First-principles data

Compound	Space group	System	Functional	Result
SnS₂	-	two-dimensional crystal	PBEsol	lowest ω_opt(Γ) (< 0 if imaginary) 193.1 cm⁻¹
Na6ZnCd2	C2/m	-	PBE	lowest ω_opt(Γ) (< 0 if imaginary) 24.46 cm⁻¹
ReSSe	-	two-dimensional crystal	SevenNet-0 (machine-learned potential)	lowest ω_opt(Γ) (< 0 if imaginary) 145.9 cm⁻¹
ScMg₂Se₃F	P6̄m2	biaxially strained by +3% in the (0001) plane, cell otherwise fixed	PBEsol	lowest ω_opt(Γ) (< 0 if imaginary) 75.36 cm⁻¹; direction-averaged optical dielectric constant 7.898; long-wavelength refractive index n∞ averaged over polarisation directions 2.810